Calculated properties

At the SevenNet-0 (machine-learned potential) level, GeHfO4 (space group P-3m1, no. 164) (P3m1 order with 38% unlike pairs) shows a Γ-point frequency of the computational cell's topmost phonon branch of 1033 cm-1 and a total energy with respect to the P-6m2-ordered phase of 73.53 meV/atom.
According to PBE, rhombohedral LiNbO3 (space group R3c, no. 161) (-1.5% biaxial strain in the (0001) plane) has a directional harmonic mean hole mass ⟨1/m_h*⟩⁻¹ of 1.870 m_e, a strain energy of 3.572 meV/atom and an average in-plane normal stress (+ tensile, − compressive) of -3.363 GPa.
At the rev-vdW-DF2 level, CdO (space group P4/nmm, no. 129) (on the lattice of SnO) shows a lowest optical-branch frequency at the BZ center (negative for an imaginary mode) of -217.2 cm-1.
According to PBE+D3, Lu2AsBi (space group R-3m) has a lowest optical-branch frequency at the BZ center (negative for an imaginary mode) of 78.40 cm-1.
According to PBE, Co4GeSi3 (space group R3) (+1.12% shear strain between [11-20] and [0001]) has an average nearest-neighbor distance ⟨d_NN⟩ of 2.335 angstrom, a minimum first-shell distance around Co of 2.319 angstrom and a maximum first-shell Co–neighbour separation r_max of 2.813 angstrom.
At the GFN1-xTB (tight binding) level, W2Nb2S3Se5 (space group Pm) (remark: without LO-TO splitting) shows a highest phonon wavenumber at q = 0 (without LO–TO splitting) of 383 cm-1.
According to SevenNet-l3i5 (machine-learned potential), TiTa2NbC4 (space group Cm, no. 8) (-1.5% biaxial strain in the (010) plane) has a strain energy of 9.169 meV/atom and an average in-plane normal stress (+ tensile, − compressive) of -9.072 GPa.
At the PBE level, K2AgBi (space group Cmcm, no. 63) (-1.5% uniaxial strain along [100]) shows a directional harmonic mean hole mass ⟨1/m_h*⟩⁻¹ of 1.263 m_e, a strain energy of 0.849 meV/atom and a longitudinal stress in uniaxial tension (+) or compression (−) of -0.487 GPa.
At the EAM (force field) level, ordered W0.6Mo0.4 (space group Fmmm, no. 69) (-3% biaxial strain in the (001) plane) shows a strain energy of 51.06 meV/atom and an average in-plane normal stress (+ tensile, − compressive) of -18.20 GPa.
At the LDA level, TaRuO4 (space group Pmmm, no. 47) (remark: doubtful: it includes the strain energy of another functional's geometry) shows an E_form of -2.22 eV/atom.
At the PBEsol level, GaAlO3 (space group R3c, no. 161) (+1.5% uniaxial strain along [0001]) shows an average volume per atom of 9.2 Å3/atom.
According to r2SCAN+D3(BJ), HfCl3 (space group P63/mcm) (at 2 GPa) (remark: doubtful) has an average DOS within approximately ±0.2 eV of the Fermi level of 0.300 states/eV per atom.